Computed values

r²SCAN predicts that LiHgRhF6 (space group P-31c) has a hole eff. mass (ab plane) of 13 m₀ and a mh* (∥ c) of 6.9 m₀. r²SCAN+rVV10 predicts that C₁₁H₁₈O₃ (space group P2₁) has a mh at 14° to [001] of 5.6 m₀, a hole mass 14° off the bc-plane normal of 7.7 m₀ and an effective mass of holes in the b direction of 8.4 m₀. r²SCAN+rVV10 gives KSc(C₂O₄)₂·2H₂O (space group P6₂22) a hole eff. mass (ab plane) of 10 m₀ and a mh* (∥ c) of 21 m₀. r²SCAN+rVV10 predicts that C28H14F10N4 (space group P-1) has a hole effective mass at 15° from the b axis of 10 m₀ and a hole mass 16° off the bc-plane normal of 23 m₀. r²SCAN+rVV10 gives CsPbI₂Cl (space group P4/mmm) a hole eff. mass (ab plane) of 0.14 m₀ and a mh* (∥ c) of 0.26 m₀. r²SCAN gives K3B5O8(OH)2 (space group Fdd2) a mh* (∥ c) of 4.8 m₀ and a hole effective mass along the a axis of 21 m₀. r²SCAN gives MgGe(BO₃)₂ (space group R3̄) a hole eff. mass (ab plane) of 2.1 m₀ and a mh* (∥ c) of 3.1 m₀. r²SCAN+rVV10 predicts that Cs₂GaBSe₄ (space group C2) has a hole effective mass at 11° from the normal to the ab plane of 1.1 m₀ and a hole effective mass at 11° from the a axis of 1.4 m₀. r²SCAN+rVV10 predicts that C4H7N3O2 (space group P21/c) has an effective mass of holes in the b direction of 3.9 m₀, a hole eff. mass (16° from [101]) of 5.2 m₀ and a hole eff. mass (14° from [101̄]) of 6.2 m₀. r²SCAN+U predicts that FeGe(BO₃)₂ (space group P1̄) has a hole effective mass at 3° from the a axis of 14 m₀ and a hole eff. mass (3° from [111]) of 36 m₀. r²SCAN gives La2ONBr (space group C2/m) an effective mass of holes in the b direction of 0.97 m₀, a hole effective mass along the a axis of 3.2 m₀ and an effective hole mass along the ab-plane normal of 24 m₀. r²SCAN+rVV10 predicts that C4H4N8O2 (space group P21/c) has a hole effective mass at 14° from the a axis of 1.8 m₀, an effective mass of holes in the b direction of 4.0 m₀ and a hole effective mass at 14° from the normal to the ab plane of 9.8 m₀.